Computed values

reaction cyclo[C(C)CCHC(CC)CHCH]* → CCHC(CC)CHCHCC* on Ru(0001) precovered with 9.8 O per nm², lateral cell area: 1.02 nm² by rev-vdW-DF2 (remark: this method missed its lab check on clean surfaces' barriers; the layer rearranges into a higher form than its reference, and a lower one may exist) => activation energy from the adsorbed reactant 1.25 eV
AlBr2(a) → AlBr(a) + Br(a) on the Mo(111) facet by RPBE//rev-vdW-DF2 => activation energy from the adsorbed reactant 0.05 eV